Computed values

r2SCAN molecular dynamics gives the recoil ejection of Hf from the surface of initially bare amorphous HfO2, then modified (O replaced by 2 Br: 0.8 per nm²) (kick along the outward normal to the Hf atom, which has 5 Hf-O and 1 Hf-Br bonds to the surface and lies 1.65 Å below the highest atom, 1.19 nm² cell at 0 K, one trajectory after a recoil of 19.2 eV) (remark: a learned potential made the glass) an angle of its flight from the normal (as the HfBrO2 comes clear) of 18 degrees, a kinetic energy of its lateral motion (as the HfBrO2 comes clear) of 0.23 eV, a kinetic energy of its rotation and vibration (as the HfBrO2 comes clear) of 0.95 eV, a kinetic energy of the slab (as the HfBrO2 comes clear) of 1.29 eV and a largest displacement in the slab (as the HfBrO2 comes clear) of 0.87 Å.